Compound & Space group & Theory & Lowest optical phonon at the zone centre (negative if imaginary) [cm⁻¹] \\
\hline
Pd-Zn-Al compound Pd$_{12}$ZnAl$_3$ & #123 & PET-OMat-S (machine-learned potential) & 51.82 \\
Na3H6PO7 & R3 & MACE-MPA-0 (machine-learned potential) & 107.3 \\